First-principles data

| Formula | System | Functional | Remark | Result |
|---|---|---|---|---|
| Ge-H bond oxidation by aqueous HO2⁻ (SiGe cluster model Ge(SiH3)2F-H) | reactants plus 3 explicit H2O, etchant conc. 1 M, multistep oxidative route | ωB97M-V/C-PCM//B3LYP-D4 | this method missed its lab check | Gibbs free energy of association of the separated reactants into the reactant complex at 25 °C 8.7 kJ/mol; Gibbs free energy of the intermediate (adduct) relative to the separated reactants at 25 °C -25.3 kJ/mol; Gibbs energy ΔG of the post-reactive complex relative to the reactants at infinite separation (25 °C) -383.3 kJ/mol |
| aqueous cleavage of the In-N bond of In(OH)2(H2O)-NHIn(OH)2(H2O) (a cluster model of InN) by H2O2 (keeping its O-O bond) | 3 additional explicit water molecules, 1 M etchant, pathway in which the metal first binds the incoming group | r²SCAN-D4/SMD//B3LYP-D4 | this method missed its lab check; includes the metal's uptake of water; the metal may hold too few waters; forms with a further bridge, which can be much lower, were left out | Gibbs free energy of association of the separated reactants into the reactant complex at 25 °C -49.5 kJ/mol; free energy of TS1 (In–O formation with H transfer) relative to the isolated reactants at 25 °C -12.7 kJ/mol; G(intermediate) − G(separated reactants) at 25 °C (bond intact, new non-aqua ligand on the metal) -47.0 kJ/mol; free energy of the second transition state (In–N bond breaking) relative to the isolated reactants at 25 °C 14.8 kJ/mol; Gibbs energy ΔG of the post-reactive complex relative to the reactants at infinite separation (25 °C) -35.3 kJ/mol |
| Si-Si scission by HF2⁻(aq) (Si model cluster: Si(OH)F2-SiH3) | with 3 extra explicit water molecules and 1 M etchant, via an associative route | LC-ωPBE-D3(BJ)/SMD//B3LYP-D4 | this method missed its lab check | Gibbs free energy of association of the separated reactants into the reactant complex at 25 °C 21.2 kJ/mol; free energy of TS1 (Si–F formation with H transfer) relative to the isolated reactants at 25 °C 31.3 kJ/mol; ΔG for forming the first intermediate, an adduct, from the separate reactants at 25 °C 4.7 kJ/mol; ΔG(isolated reactants → TS2) at 25 °C (Si-F formation and 3 H transfers in TS2) 44.7 kJ/mol; relative Gibbs energy of the adduct INT2 (25 °C, separated reactants as zero) 1.1 kJ/mol; Gibbs energy of the third transition state relative to the separated reactants (Si-Si breaks, 25 °C) 77.2 kJ/mol |
| Ge–Ge bond cleavage in GeH(SiH3)2-GeH3 (SiGe cluster model) by H2O in aqueous solution | in neat water with 3 additional explicit waters, direct route without adduct formation | ωB97M-V/SMD//B3LYP-D4 | this method missed its lab check | Gibbs free energy of association of the separated reactants into the reactant complex at 25 °C 19.9 kJ/mol; Gibbs free energy of the first transition state (Ge-O bond formation and Ge-Ge bond cleavage) relative to the separated reactants at 25 °C 187.6 kJ/mol; Gibbs free energy change from the separated reactants to the bond-cleaved intermediate bearing a new group on the central atom at 25 °C 171.7 kJ/mol; Gibbs energy ΔG of the post-reactive complex relative to the reactants at infinite separation (25 °C) 48.4 kJ/mol |
| aqueous H2SO5 oxidation of the Si-C bond in a Si(OSiH3)3-CH3 cluster representing low-k SiCOH | 3 additional explicit water molecules, 1 M preassociated etchant, stepwise oxidation | ωB97M-V/SMD//B3LYP-D4 | this method missed its lab check | Gibbs free energy of association of the separated reactants into the reactant complex at 25 °C 30.9 kJ/mol; G_rel of the 1st TS (Si–O formation with 2-fold H transfer, 25 °C, separated reactants as reference) 112.9 kJ/mol; Gibbs free energy of the intermediate (adduct) relative to the separated reactants at 25 °C 110.4 kJ/mol; Gibbs energy ΔG of the post-reactive complex relative to the reactants at infinite separation (25 °C) -312.8 kJ/mol |
| Ge–Si scission by 2 HF(aq) in the GeH2(SiH3)-SiH3 cluster representing SiGe | direct mechanism with no adduct intermediate, 3 additional explicit waters, preformed etchant complex at 1 mol/L | ωB97M-V/C-PCM//B3LYP-D4 | this method missed its lab check | Gibbs free energy of association of the separated reactants into the reactant complex at 25 °C 42.2 kJ/mol; Gibbs free energy of the transition state (Ge–F formation, Ge–Si cleavage, 4 H transfers) relative to the separated reactants at 25 °C 196.6 kJ/mol; Gibbs energy ΔG of the post-reactive complex relative to the reactants at infinite separation (25 °C) 30.7 kJ/mol |
| silicon–hydrogen bond cleavage by the H2F3⁻ ion in water for silicon modeled as a SiH(SiH3)2-H cluster | with 3 extra explicit water molecules and 1 M etchant, via an associative route | ωB97M-V/C-PCM//B3LYP-D4 | this method missed its lab check | Gibbs free energy of association of the separated reactants into the reactant complex at 25 °C 35.1 kJ/mol; G_rel of the 1st TS (Si–F formation with 2-fold H transfer, 25 °C, separated reactants as reference) 79.7 kJ/mol; Gibbs free energy of the intermediate (adduct) relative to the separated reactants at 25 °C 74.7 kJ/mol; Gibbs free energy of TS2 (Si–H cleavage and 2 H transfers) relative to the separated reactants at 25 °C 90.2 kJ/mol; Gibbs energy ΔG of the post-reactive complex relative to the reactants at infinite separation (25 °C) -33.0 kJ/mol |
| hydrolysis in liquid water of the Si–C linkage of a SiF3-CH3 cluster representing a low-dielectric-constant organosilicate | associative route in pure H₂O, 4 explicit waters in addition to the reactants | LC-ωPBE-D3(BJ)/SMD//B3LYP-D4 | this method missed its lab check | Gibbs free energy of association of the separated reactants into the reactant complex at 25 °C 29.3 kJ/mol; first transition-state free energy referenced to the reactants at infinite separation (silicon–oxygen bond formation, 25 °C) 44.6 kJ/mol; ΔG for forming the first intermediate, an adduct, from the separate reactants at 25 °C 33.7 kJ/mol; free energy of the hydrogen-transfer transition state TS2 with respect to the isolated reactants at 25 °C 35.7 kJ/mol; relative Gibbs energy of the adduct INT2 (25 °C, separated reactants as zero) 34.7 kJ/mol; Gibbs energy of the third transition state relative to the separated reactants (Si-C breaks and H transfer, 25 °C) 150.8 kJ/mol |
| the aqueous cleavage of the Ge-O bond of Ge(OH)F2-OGe(OH)3 (a cluster model of GeO2) by HF | 3 further explicit waters, etchant at 1 mol/L, associative path | r²SCAN-D4/SMD//B3LYP-D4 | this method missed its lab check | Gibbs free energy of association of the separated reactants into the reactant complex at 25 °C 7.6 kJ/mol; ΔG for forming the first intermediate, an adduct, from the separate reactants at 25 °C -29.1 kJ/mol; Gibbs free energy change ΔG on going from the separated reactants to the second TS (Ge–O bond formation) at 25 °C 0.4 kJ/mol; relative Gibbs energy of the adduct INT2 (25 °C, separated reactants as zero) -31.9 kJ/mol; Gibbs free energy change for forming the third intermediate (adduct) from the isolated reactants at 25 °C -19.4 kJ/mol; relative Gibbs energy of intermediate 4 (adduct, 25 °C, separated reactants taken as zero) -15.1 kJ/mol |
| Ge–O scission by OH⁻(aq) in the GeF3-OSiH3 cluster representing the oxide of SiGe | with 3 extra explicit water molecules and 1 M etchant, via an associative route | ωB97M-V/C-PCM//B3LYP-D4 | this method missed its lab check | Gibbs free energy of association of the separated reactants into the reactant complex at 25 °C 45.5 kJ/mol; ΔG for forming the first intermediate, an adduct, from the separate reactants at 25 °C -130.8 kJ/mol; Gibbs free energy change ΔG on going from the separated reactants to the second TS (Ge–O bond formation) at 25 °C -118.3 kJ/mol; relative Gibbs energy of the adduct INT2 (25 °C, separated reactants as zero) -133.4 kJ/mol; Gibbs free energy change at 25 °C from the separated reactants to the third transition state (2 H transfers) -100.0 kJ/mol; Gibbs free energy change for forming the third intermediate (adduct) from the isolated reactants at 25 °C -114.5 kJ/mol |
| the aqueous cleavage of the Si-C bond of Si(OH)F2-CH2SiH3 (a cluster model of SiC or SiCO) by HF2⁻ | 3 further explicit waters, etchant at 1 mol/L, associative path | LC-ωPBE-D3(BJ)/SMD//B3LYP-D4 | this method missed its lab check | Gibbs free energy of association of the separated reactants into the reactant complex at 25 °C 16.4 kJ/mol; Gibbs energy of the first transition state relative to the separated reactants (Si-F forms and Si-O forms, 25 °C) 89.3 kJ/mol; ΔG for forming the first intermediate, an adduct, from the separate reactants at 25 °C 49.1 kJ/mol; Gibbs free energy ΔG at 25 °C of the second transition state, in which the Si–O bond breaks and H is transferred, referenced to infinitely separated reactants 88.6 kJ/mol; relative Gibbs energy of the adduct INT2 (25 °C, separated reactants as zero) 25.4 kJ/mol; relative Gibbs energy of the third transition state (Si-F bond formation, 25 °C, separated reactants = 0) 69.2 kJ/mol |
| the aqueous cleavage of the Si-O bond of SiF3-OB(OH)2 (a cluster model of borosilicate glass) by HF2⁻ | 3 further explicit waters, etchant at 1 mol/L, associative path | ωB97M-V/SMD//B3LYP-D4 | this method missed its lab check | Gibbs free energy of association of the separated reactants into the reactant complex at 25 °C 16.3 kJ/mol; ΔG for forming the first intermediate, an adduct, from the separate reactants at 25 °C -31.0 kJ/mol; relative Gibbs energy of TS2 (Si-O formation and H transfer, 25 °C, separated reactants = 0) -11.7 kJ/mol; relative Gibbs energy of the adduct INT2 (25 °C, separated reactants as zero) -26.1 kJ/mol; Gibbs free energy change at 25 °C from the separated reactants to the third transition state (2 H transfers) -20.4 kJ/mol; Gibbs free energy change for forming the third intermediate (adduct) from the isolated reactants at 25 °C -25.2 kJ/mol |
| reaction of the H2F3⁻ anion with Si(GeH3)(OH)2–GeH3 (model compound for SiGe) that cleaves the Si–Ge linkage in water | with 3 extra explicit water molecules and 1 M etchant, via an associative route | r²SCAN-D4/SMD//B3LYP-D4 | this method missed its lab check | Gibbs free energy of association of the separated reactants into the reactant complex at 25 °C 3.6 kJ/mol; free energy of TS1 (Si–F formation with H transfer) relative to the isolated reactants at 25 °C 44.3 kJ/mol; ΔG for forming the first intermediate, an adduct, from the separate reactants at 25 °C 19.4 kJ/mol; G(TS2, 2 H transfers) − G(separated reactants) at 25 °C 27.1 kJ/mol; relative Gibbs energy of the adduct INT2 (25 °C, separated reactants as zero) 29.7 kJ/mol; free energy at 25 °C of the third activated complex (cleavage of the Si-Ge bond) with the separated reactants taken as zero 27.5 kJ/mol |
| aqueous Si–O bond cleavage by H2O, assisted by NH3, in the low-k organosilicate model cluster Si(CH3)(OH)2-OSiH3 | with 3 extra explicit water molecules and 1 M etchant, via an associative route | LC-ωPBE-D3(BJ)/SMD//B3LYP-D4 | this method missed its lab check | Gibbs free energy of association of the separated reactants into the reactant complex at 25 °C 14.1 kJ/mol; free energy of TS1 (Si–O formation with H transfer) relative to the isolated reactants at 25 °C 62.2 kJ/mol; Gibbs free energy of the intermediate (adduct) relative to the separated reactants at 25 °C 61.6 kJ/mol; free energy of the second transition state (Si–O bond breaking) relative to the isolated reactants at 25 °C 70.5 kJ/mol; Gibbs energy ΔG of the post-reactive complex relative to the reactants at infinite separation (25 °C) 24.7 kJ/mol |
| aqueous Si-Ge scission with F⁻ as the etching species (Si(GeH3)2(OH)-GeH3 cluster for SiGe) | with 3 extra explicit water molecules and 1 M etchant, via an associative route | LC-ωPBE-D3(BJ)/SMD//B3LYP-D4 | this method missed its lab check | Gibbs free energy of association of the separated reactants into the reactant complex at 25 °C 22.9 kJ/mol; first transition-state free energy referenced to the reactants at infinite separation (silicon–fluorine bond formation, 25 °C) 58.8 kJ/mol; ΔG for forming the first intermediate, an adduct, from the separate reactants at 25 °C 45.8 kJ/mol; Gibbs energy of the 2nd intermediate with respect to the infinitely separated reactants at 25 °C (bond ruptured, new group attached to the centre) 68.6 kJ/mol; Gibbs energy ΔG of transition state 3 (hydrogen transfer step) with respect to infinitely separated reactants at 25 °C 62.1 kJ/mol; Gibbs energy ΔG of the post-reactive complex relative to the reactants at infinite separation (25 °C) -26.9 kJ/mol |
| splitting of Si(CH3)3–OH (a cluster mimicking low-k organosilica) at the Si–O bond by HF and H3O⁺ acting together in water | direct mechanism with no adduct intermediate, 3 additional explicit waters, preformed etchant complex at 1 mol/L | LC-ωPBE-D3(BJ)/SMD//B3LYP-D4 | this method missed its lab check | Gibbs free energy of association of the separated reactants into the reactant complex at 25 °C 22.7 kJ/mol; Gibbs free energy of the transition state (Si–F formation, Si–O cleavage, 3 H transfers) relative to the separated reactants at 25 °C 59.6 kJ/mol; Gibbs energy ΔG of the post-reactive complex relative to the reactants at infinite separation (25 °C) -6.3 kJ/mol |
| aqueous-phase hydrolysis of the Ge-S linkage by water in the GeH2(OH)-SGeH3 cluster representing GeS2 | associative route in pure H₂O, 3 explicit waters in addition to the reactants | LC-ωPBE-D3(BJ)/SMD//B3LYP-D4 | this method missed its lab check | Gibbs free energy of association of the separated reactants into the reactant complex at 25 °C 16.5 kJ/mol; G_rel of the 1st TS (Ge–O formation with 3-fold H transfer, 25 °C, separated reactants as reference) 92.7 kJ/mol; Gibbs free energy of the intermediate (adduct) relative to the separated reactants at 25 °C 93.5 kJ/mol; Gibbs energy ΔG of the post-reactive complex relative to the reactants at infinite separation (25 °C) 37.3 kJ/mol |
| HF-induced Si–Si bond scission in the silicon model cluster SiH2(OH)–Si(OH)3 in the aqueous phase | with 3 extra explicit water molecules and 1 M etchant, via an associative route | r²SCAN-D4/SMD//B3LYP-D4 | this method missed its lab check | Gibbs free energy of association of the separated reactants into the reactant complex at 25 °C 2.1 kJ/mol; G_rel of the 1st TS (Si–F formation with 2-fold H transfer, 25 °C, separated reactants as reference) 64.5 kJ/mol; ΔG for forming the first intermediate, an adduct, from the separate reactants at 25 °C 44.4 kJ/mol; ΔG(separated reactants → TS2) for Si–Si bond cleavage at 25 °C 87.0 kJ/mol; Gibbs energy of the 2nd intermediate with respect to the infinitely separated reactants at 25 °C (bond ruptured, new group attached to the centre) 67.4 kJ/mol; Gibbs energy ΔG of the post-reactive complex relative to the reactants at infinite separation (25 °C) -120.3 kJ/mol |
| Ge-Ge bond oxidation by HO2⁻ in water (Ge cluster model GeF3-GeH3) | reactants plus 3 explicit H2O, etchant conc. 1 M, multistep oxidative route | LC-ωPBE-D3(BJ)/SMD//B3LYP-D4 | this method missed its lab check | Gibbs free energy of association of the separated reactants into the reactant complex at 25 °C 35.3 kJ/mol; ΔG for forming the first intermediate, an adduct, from the separate reactants at 25 °C -45.0 kJ/mol; relative Gibbs energy of the adduct INT2 (25 °C, separated reactants as zero) -19.9 kJ/mol; relative Gibbs energy of transition state 3 (Ge-O cleavage and 2 H transfers, separated reactants = 0, 25 °C) 4.4 kJ/mol; Gibbs free energy change for forming the third intermediate (adduct) from the isolated reactants at 25 °C -56.9 kJ/mol; relative Gibbs energy of intermediate 4 (adduct, 25 °C, separated reactants taken as zero) 12.7 kJ/mol |
| the aqueous cleavage of the Zr-O bond of Zr(OH)3-OSi(OH)3 (a cluster model of a silicate of Zr) by HF2⁻ | 3 further explicit waters, etchant at 1 mol/L, a path on which the metal first binds the new group | ωB97M-V/SMD//B3LYP-D4 | this method missed its lab check; includes the metal's uptake of water; the metal may hold too few waters; forms with a further bridge, which can be much lower, were left out | Gibbs free energy of association of the separated reactants into the reactant complex at 25 °C -46.8 kJ/mol; first transition-state free energy referenced to the reactants at infinite separation (zirconium–fluorine bond formation, 25 °C) -19.7 kJ/mol; free-energy difference at 25 °C (first intermediate, with the bond intact and a non-water entering group attached to the metal, minus separated reactants) -86.5 kJ/mol; Gibbs free energy change ΔG on going from the separated reactants to the second TS (Zr–F bond formation) at 25 °C -46.5 kJ/mol; free energy of intermediate 2, with the bond unbroken and a new non-aqua ligand on the metal centre, relative to the isolated reactants at 25 °C -110.9 kJ/mol; Gibbs free energy change at 25 °C from the separated reactants to the third transition state (2 H transfers) -67.4 kJ/mol |
| Si–Si bond-breaking reaction between H3PO4 and the silicon model molecule SiH3-SiH3 in H2O solution | 1 M etchant, +3 explicit H2O, direct reaction, no adduct formed | LC-ωPBE-D3(BJ)/SMD//B3LYP-D4 | this method missed its lab check | Gibbs free energy of association of the separated reactants into the reactant complex at 25 °C 32.1 kJ/mol; ΔG(separated reactants → TS, 25 °C) for concerted Si–O formation, Si–Si cleavage and 2 H transfers 143.1 kJ/mol; Gibbs energy ΔG of the post-reactive complex relative to the reactants at infinite separation (25 °C) -41.6 kJ/mol |
| aqueous cleavage of the Si-H bond of Si(OSiH3)2(SiH3)-H (a cluster model of silicon's native oxide) by water | associative route in pure H₂O, 3 explicit waters in addition to the reactants | LC-ωPBE-D3(BJ)/SMD//B3LYP-D4 | this method missed its lab check | Gibbs free energy of association of the separated reactants into the reactant complex at 25 °C 29.0 kJ/mol; G_rel of the 1st TS (Si–O formation with 2-fold H transfer, 25 °C, separated reactants as reference) 84.1 kJ/mol; Gibbs free energy of the intermediate (adduct) relative to the separated reactants at 25 °C 75.2 kJ/mol; Gibbs free energy of TS2 (Si–H cleavage and 2 H transfers) relative to the separated reactants at 25 °C 95.3 kJ/mol; Gibbs energy ΔG of the post-reactive complex relative to the reactants at infinite separation (25 °C) -74.9 kJ/mol |
| Si–N bond cleavage by aqueous HF2⁻ in the silicon nitride cluster model SiF3-NHSiH3 | no further explicit waters, etchant at 1 mol/L, associative path | r²SCAN-D4/SMD//B3LYP-D4 | this method missed its lab check; with so few waters the separated reactants lie too high, so the etchant seems too reactive | Gibbs free energy of association of the separated reactants into the reactant complex at 25 °C 6.3 kJ/mol; first transition-state free energy referenced to the reactants at infinite separation (silicon–fluorine bond formation, 25 °C) 11.7 kJ/mol; ΔG for forming the first intermediate, an adduct, from the separate reactants at 25 °C -34.5 kJ/mol; relative Gibbs energy of TS2 (Si-F formation and H transfer, 25 °C, separated reactants = 0) -2.0 kJ/mol; relative Gibbs energy of the adduct INT2 (25 °C, separated reactants as zero) -104.4 kJ/mol; Gibbs energy ΔG of the post-reactive complex relative to the reactants at infinite separation (25 °C) -81.1 kJ/mol |
| reaction of the OH⁻ anion with Si(OH)2F–OSiH3 (model compound for SiO2) that cleaves the Si–O linkage in water | with 2 extra explicit water molecules and 1 M etchant, via an associative route | DLPNO-CCSD(T)/CBS//B3LYP-D4 plus ωB97M-V/SMD solvation | this method missed its lab check | Gibbs free energy of association of the separated reactants into the reactant complex at 25 °C -36.3 kJ/mol; first transition-state free energy referenced to the reactants at infinite separation (silicon–oxygen bond formation, 25 °C) 25.4 kJ/mol; Gibbs free energy of the intermediate (adduct) relative to the separated reactants at 25 °C -38.2 kJ/mol; free energy of the second transition state (Si–O bond breaking) relative to the isolated reactants at 25 °C -5.2 kJ/mol; Gibbs energy ΔG of the post-reactive complex relative to the reactants at infinite separation (25 °C) -30.1 kJ/mol |
| aqueous cleavage of the Si-H bond of Si(OSiH3)(SiH3)(OH)-H (a cluster model of silicon with oxygen) by HF | with 3 extra explicit water molecules and 1 M etchant, via an associative route | r²SCAN-D4/SMD//B3LYP-D4 | this method missed its lab check | Gibbs free energy of association of the separated reactants into the reactant complex at 25 °C 16.8 kJ/mol; G_rel of the 1st TS (Si–F formation with 3-fold H transfer, 25 °C, separated reactants as reference) 48.2 kJ/mol; Gibbs free energy of the intermediate (adduct) relative to the separated reactants at 25 °C 20.7 kJ/mol; Gibbs free energy of TS2 (Si–H cleavage and 3 H transfers) relative to the separated reactants at 25 °C 49.6 kJ/mol; Gibbs energy ΔG of the post-reactive complex relative to the reactants at infinite separation (25 °C) -89.5 kJ/mol |
| the aqueous oxidation of the Si-B bond of SiH2(OH)-BH3⁻ (a cluster model of boron-doped silicon) by H2O2 | 3 further explicit waters, etchant at 1 mol/L, one-step oxidation | PBE0-D3(BJ)/SMD//B3LYP-D4 | this method missed its lab check | Gibbs free energy of association of the separated reactants into the reactant complex at 25 °C 17.9 kJ/mol; Gibbs energy of the transition state relative to the separated reactants (Si-O forms, B-O forms, Si-B breaks, O-O breaks and H transfer, 25 °C) 119.5 kJ/mol; Gibbs energy ΔG of the post-reactive complex relative to the reactants at infinite separation (25 °C) -450.6 kJ/mol |
| Si-N cleavage reaction in the SiN_x wet etch by aqueous H3PO4 (model cluster Si(OH)3-NHSiH3) | with 3 extra explicit water molecules and 1 M etchant, via an associative route | r²SCAN-D4/SMD//B3LYP-D4 | this method missed its lab check | Gibbs free energy of association of the separated reactants into the reactant complex at 25 °C 16.0 kJ/mol; first transition-state free energy referenced to the reactants at infinite separation (silicon–oxygen bond formation, 25 °C) 34.1 kJ/mol; Gibbs free energy of the intermediate (adduct) relative to the separated reactants at 25 °C -2.5 kJ/mol; free energy of the second transition state (Si–N bond breaking) relative to the isolated reactants at 25 °C 12.7 kJ/mol; Gibbs energy ΔG of the post-reactive complex relative to the reactants at infinite separation (25 °C) -45.9 kJ/mol |
| aqueous cleavage of the Ge-H bond of GeH(GeH3)2-H (a cluster model of germanium) by water (helped by H3PO4) | 1 M etchant, +3 explicit H2O, direct reaction, no adduct formed | PBE0-D3(BJ)/SMD//B3LYP-D4 | this method missed its lab check; a structure keeps a stray imaginary mode | Gibbs free energy of association of the separated reactants into the reactant complex at 25 °C 19.9 kJ/mol |
| the aqueous oxidation of the Ge-H bond of Ge(SiH3)3-H (a cluster model of SiGe) by H2O2 | 3 further explicit waters, etchant at 1 mol/L, one-step oxidation | r²SCAN-D4/SMD//B3LYP-D4 | this method missed its lab check | Gibbs free energy of association of the separated reactants into the reactant complex at 25 °C 29.6 kJ/mol; Gibbs energy barrier at 25 °C measured from the free reactants (Ge-H and O-O bond scission, Ge-O and H-O bond formation, transfer of 4 H) 86.3 kJ/mol; Gibbs energy ΔG of the post-reactive complex relative to the reactants at infinite separation (25 °C) -327.6 kJ/mol |
| the aqueous cleavage of the Si-N bond of SiF3-NH2 (a cluster model of silicon nitride) by F⁻ | 3 further explicit waters, etchant at 1 mol/L, associative path | LC-ωPBE-D3(BJ)/SMD//B3LYP-D4 | this method missed its lab check | Gibbs free energy of association of the separated reactants into the reactant complex at 25 °C 43.7 kJ/mol; ΔG for forming the first intermediate, an adduct, from the separate reactants at 25 °C -21.6 kJ/mol; Gibbs free energy change ΔG on going from the separated reactants to the second TS (Si–O bond formation) at 25 °C 20.8 kJ/mol; relative Gibbs energy of the adduct INT2 (25 °C, separated reactants as zero) 16.1 kJ/mol; Gibbs free energy change for forming the third intermediate (adduct) from the isolated reactants at 25 °C -69.3 kJ/mol; ΔG(TS4) vs. separated reactants (Si–N cleavage, 25 °C) -25.1 kJ/mol |
| the aqueous cleavage of the Si-Ge bond of SiH(GeH3)2-GeH3 (a cluster model of SiGe) by water | 3 further explicit waters, in pure water, associative path | LC-ωPBE-D3(BJ)/SMD//B3LYP-D4 | this method missed its lab check | Gibbs free energy of association of the separated reactants into the reactant complex at 25 °C 19.0 kJ/mol; ΔG for forming the first intermediate, an adduct, from the separate reactants at 25 °C 126.2 kJ/mol; Gibbs energy of the 2nd intermediate with respect to the infinitely separated reactants at 25 °C (bond ruptured, new group attached to the centre) 120.8 kJ/mol; Gibbs free energy change at 25 °C from the separated reactants to the third transition state (2 H transfers) 120.8 kJ/mol; Gibbs energy ΔG of the post-reactive complex relative to the reactants at infinite separation (25 °C) -19.3 kJ/mol |
| the aqueous cleavage of the Si-O bond of Si(CH3)(OH)2-OSi(OH)3 (a cluster model of a low-k organosilicate) by water (helped by H3PO4) | 3 further explicit waters, etchant at 1 mol/L, direct path with no adduct | r²SCAN-D4/SMD//B3LYP-D4 | this method missed its lab check | Gibbs free energy of association of the separated reactants into the reactant complex at 25 °C 0.5 kJ/mol; transition-state free energy relative to infinitely separated reactants at 25 °C (new Si–O bond forms as old Si–O bond breaks, with 2 H transfers) 73.4 kJ/mol; Gibbs energy ΔG of the post-reactive complex relative to the reactants at infinite separation (25 °C) 9.6 kJ/mol |